Calculated properties

Calculations on the (11-20) surface plane of CdPb2SeTe2 (P3m1, no. 156) (10.9-Å-thick slab) with BLYP (remark: doubtful: it includes the strain energy of another functional's geometry) yield an E_surf of 0.1 J/m^2.
With MS0, we obtain for the (0001) surface plane of Zn3Ti (P63/mmc, no. 194) (4.3-Å-thick slab) (remark: doubtful: it includes the strain energy of another functional's geometry) an E_surf of 1.4 J/m^2.